First-principles data

formula & case & method & remark & electric quadrupole coupling constant C_Q of the O-17 nucleus [MHz] \\
\hline
amorphous InGaZnO4 of low density (5.53 g/cm³) & O atom (bonded to 1 In, 2 Ga and 1 Zn; 2.29 Å from the defect) at interstitial H (charge -1; as a hydroxyl; nearest metals Zn at 2.5 Å, Ga at 2.6 Å, In at 2.7 Å, Zn at 2.8 Å and Ga at 3.0 Å) & LAK on r2SCAN geometries & such values missed their lab check; a learned potential made the glass; the structure isn't a minimum in HSE06; metals trap two of the electrons, and in HSE06 such forms are almost never as stable as charge +1; includes a lasting rearrangement of the glass & -2.03 \\